Compound & Space group & Functional & Elastic shear modulus [GPa] & E-modulus [GPa] & Negative ratio of transverse to axial strain & ρ_calc [g cm⁻³] & Bulk modulus [GPa] & A_U \\
\hline
YIr2In7 & I4/mmm & DFT (r2SCAN) & 39.0 & 102 & 0.31 & 9.38 & 88.2 & 0.09 \\
Sr2RhAu3Ga4 & P-4m2 & DFT (r2SCAN) & 16.2 & 45.6 & 0.41 & 9.24 & 78.1 & 8.6 \\
TiAgGa2 & P4/mmm & DFT (r2SCAN) & 55.1 & 143 & 0.30 & 7.71 & 117 & 0.20 \\
HfIrCu4 & F-43m & DFT (r2SCAN) & 72.4 & 194 & 0.34 & 13.2 & 201 & 0.08 \\